Simulation summary

ordered Mg0.4Zn0.6S [C2, monoclinic]
functional: MACE-MPA-0+D3(BJ) (machine-learned potential)
Hill-averaged shear modulus G_H: 23.00 GPa
Young's modulus (Voigt–Reuss–Hill average): 62.23 GPa
Poisson's ratio from the Hill-averaged bulk and shear moduli: 0.353
longitudinal sound speed in the polycrystalline material: 5.565 km/s
polycrystalline transverse sound velocity: 2.653 km/s
Debye temperature (elastic): 324.2 K